Calculated properties

When a single Sb adatom on Al(110) is calculated with r²SCAN+rVV10, the adatom–Al bond length (shortest) at the most stable site is 2.85 angstrom, the Δz from the clean surface's topmost atom, at the most stable binding site is 1.49 angstrom, the Bader charge at the most stable site is -1.26 e and the magnitude of the adatom's Hirshfeld magnetic moment (spin only) at the lowest-energy site is 0.00 Bohr magnetons.